Simulation summary

Q: What does DFT (r2SCAN) give for the (010) surface of CaIrO3 (Pnma)?
A: The E_surf is 1.4 J/m².

Task: estimate the DFT (r2SCAN) result for L21 Fe₂TiGa.
Answer: largest site-resolved magnetic moment 2.56 Bohr magnetons, net magnetization 0.81 T and magnitude of the spin polarization at the Fermi level 67 %

Q: What does DFT (PBEsol) give for Fe₅Be₆Zn₂ (R3̄m) (remark: the magnetic order is undecided)?
A: The largest site-resolved magnetic moment is 1.92 Bohr magnetons, the net magnetization is 0.79 T, the magnitude of the spin polarization at the Fermi level is 1 % and the magnetic energy difference ΔE = E_other − EFM (lowest-energy other order) is 1 meV per magnetic atom.

Task: estimate the DFT (r2SCAN) result for alpha-quartz SiO₂ (P3₁21).
Answer: G-modulus 44 GPa and E-modulus 96 GPa
Experimentally, it has a shear modulus of 45 GPa (quartz) and a Young's modulus of 75.8 GPa (quartz, single crystal, whisker, 2-10 micron).

Q: What does DFT (PBEsol) give for Cr3Th4N8 (I4/mmm)?
A: The B0 is 225 GPa.

Task: estimate the DFT (r2SCAN) result for TaIr (Pmma).
Answer: V/N 16 Å³ per atom

Task: estimate the r²SCAN+rVV10 result for VPS₃ (R3̄).
Answer: V/N 19 Å³ per atom

Q: What does DFT (PBEsol) give for the (202̄1) surface plane of TiCrAs (P6̄2m) (no spin)?
A: The E_surf is 2.1 J/m².